First-principles data

Calculations on potassium oxide (R-3m, rhombohedral) with HSE06+D3(BJ) yield a calculated band gap of 2.65 eV. With HSE, we obtain for CaGeSeO6 (P312, trigonal) a calculated band gap of 5.03 eV. With HSE, we obtain for RaMnTeO6 (P312) (at 4 GPa) a calculated band gap of 3.77 eV. Calculations on Zr3TiO8 (P-43m, cubic) (under 5 GPa pressure) with r²SCAN+rVV10 yield a calculated band gap of 3.93 eV. Calculations on Mg3CdHf4Ni6 (Pm, monoclinic) with MS1 yield a calculated band gap of 0.00 eV. With WC, we obtain for CaLaPd2As2 (P-3m1) (-2.25% biaxial strain in the (0001) plane, other dimensions held) a calculated band gap of 0.00 eV. Calculations on SrAgBi (P-6m2, hexagonal) with GGA-PBEsol yield a calculated band gap of 0.00 eV. With DD-r²SCANH, we obtain for C16H6S6 (C2/c) a calculated band gap of 2.69 eV. Calculations on ScCrO4 (I41/amd) (spins ferromagnetic) with SCAN yield a calculated band gap of 0.00 eV. With HSE, we obtain for HfTiCu (P4/nmm, tetragonal) ((110) biaxial strain, ε = +1.5%) a calculated band gap of 0.00 eV. With r²SCANh, we obtain for BaSrAl4O4Se4 (C222) a calculated band gap of 3.80 eV. With revM06, we obtain for Mg4ZnSeTe4 (Cm, monoclinic) a calculated band gap of 4.35 eV.